First-principles data

At the optB88-vdW//rev-vdW-DF2 level, the elementary step HCO* → CH* + O* on the Si-terminated (011) surface of MnP-type RhSi (axes b < a < c) (remark: not checked against measurements) shows a reaction energy (each species adsorbed separately) of 0.69 eV.

According to RPBE//rev-vdW-DF2, the reaction (CH3)2NNH2* → N(CH3)2* + NH2* on N/Ti-terminated TiN(100) (remark: not checked against measurements) has a reaction energy (each species adsorbed separately) of -1.65 eV.